Calculated properties

- alpha-quartz SiO2 in P3221, Hf on Si's site next to interstitial Na, charge 0, spin 1/2, about C1 symmetry, nucleus: O with 1 Si at 1.59 Å, 1 Hf at 2.03 Å and 1 Na at 2.25 Å, 2.03 Å from the atom with the most spin: HSE06 (remark: this charge is never the stable one) smallest-magnitude principal value of the ¹⁷O hyperfine tensor -14.4 MHz, intermediate-magnitude principal value of the ¹⁷O hyperfine tensor -15.8 MHz, ¹⁷O HFC principal value Aii (greatest in magnitude) -26.0 MHz, core contribution to the ¹⁷O Fermi contact term 1.85 MHz